Simulation summary

| compound | case | theory | remark | result |
|---|---|---|---|---|
| breakdown of CHCC already adsorbed on cobalt (0001) into CH* and C2* | - | optB88-vdW//rev-vdW-DF2 | not checked against measurements | reaction energy with each species adsorbed separately 0.10 eV |
| amorphous HfO2 | reaction Hf-O + HF → Hf-F + H-O of one molecule with one Hf-O bond, at one 2.01 Å bond picked as typical, with the attacked Hf bonded to 5 O, and the leaving O to 3 Hf at angles of 104° and 137° to the bond | PBE0-D3(BJ) on r²SCAN+rVV10 geometries | the same calculation in r2SCAN+rVV10 missed its lab check on reaction energies; a learned potential made the glass; other bonds change too; the search is unsure in glasses with a metal; the molecule splits at another bond first; the attacked bond doesn't fully break | ΔE_r with respect to the isolated gas molecule and the empty glass host (exothermic if < 0) -0.08 eV |